According to r2SCAN+U, NiLaCaO4 [I4mm] has a magnitude of the La quadrupole coupling constant of 58.8 MHz, a highest pure quadrupole resonance frequency of lanthanum of 12.6 MHz, a Ni-site V_zz of 0.70 ×10²¹ V/m², a Ni-site field-gradient asymmetry parameter of 0.00, a magnitude of the Ni quadrupole coupling constant of 2.72 MHz and a highest pure quadrupole resonance frequency of nickel of 1.36 MHz. According to r2SCAN+rVV10, C9H6BrNO [C2/c] has a magnitude of the N quadrupole coupling constant of 4.07 MHz, a highest pure quadrupole resonance frequency of nitrogen of 3.20 MHz, a Br-site V_zz of 74.3 ×10²¹ V/m², a Br-site field-gradient asymmetry parameter of 0.11, a magnitude of the Br quadrupole coupling constant of 555 MHz and a highest pure quadrupole resonance frequency of bromine of 278 MHz. At the r²SCAN level, BeCoNpP2 [I-4m2] shows a magnitude of the Be quadrupole coupling constant of 0.141 MHz, a highest pure quadrupole resonance frequency of beryllium of 0.072 MHz, a P-site V_zz of 3.08 ×10²¹ V/m² and a P-site field-gradient asymmetry parameter of 0.65. At the r2SCAN+rVV10 level, NbClF8 [Pcca] shows a magnitude of the Cl quadrupole coupling constant of 155 MHz and a highest pure quadrupole resonance frequency of chlorine of 78.0 MHz. According to r²SCAN, Tl2Ba2AgO6 [C2/m] has a magnitude of the Ba quadrupole coupling constant of 14.8 MHz and a highest pure quadrupole resonance frequency of barium of 7.81 MHz. According to r²SCAN, RhRuTiSb [I-4m2] has a magnitude of the Sb quadrupole coupling constant of 41.5 MHz and a highest pure quadrupole resonance frequency of antimony of 12.5 MHz. According to r²SCAN, Rh2NiMgB [P4/mmm] has a magnitude of the B quadrupole coupling constant of 0.159 MHz and a highest pure quadrupole resonance frequency of boron of 0.080 MHz. At the r²SCAN level, Zn4CsSb3O12 [R3] shows a magnitude of the Sb quadrupole coupling constant of 64.4 MHz and a highest pure quadrupole resonance frequency of antimony of 17.5 MHz. At the r2SCAN+U+rVV10 level, VHfCl6 [P-31c] shows a magnitude of the V quadrupole coupling constant of 0.325 MHz, a highest pure quadrupole resonance frequency of vanadium of 0.070 MHz, a Cl-site V_zz of -6.73 ×10²¹ V/m², a Cl-site field-gradient asymmetry parameter of 0.35, a magnitude of the Cl quadrupole coupling constant of 13.3 MHz and a highest pure quadrupole resonance frequency of chlorine of 6.79 MHz. At the r2SCAN+rVV10 level, AcHBrCl [R3m] shows a magnitude of the Cl quadrupole coupling constant of 1.32 MHz and a highest pure quadrupole resonance frequency of chlorine of 0.660 MHz. According to r²SCAN, ZrScY2P4 [P2/m] has a magnitude of the Zr quadrupole coupling constant of 4.50 MHz and a highest pure quadrupole resonance frequency of zirconium of 1.30 MHz. At the r²SCAN level, MnRu2Si [P4/mmm] shows a magnitude of the Mn quadrupole coupling constant of 15.3 MHz, a highest pure quadrupole resonance frequency of manganese of 4.59 MHz, a Si-site V_zz of 1.75 ×10²¹ V/m² and a Si-site field-gradient asymmetry parameter of 0.00.